DFT results

Compound & System & Method & Remark & Electron-phonon resistivity at 300 K [μΩ cm] & observed \\
\hline
face-centered cubic Ag & biaxial ε$_{∥}$ = +1.5%, (001) plane & DFT-PBEsol & doubtful: the k-mesh, or the interpolation on it, may be too coarse & 1.7 & unstrained Ag (cubic, Fm-3m): resistivity = 1.59 μΩ cm (293 K) \\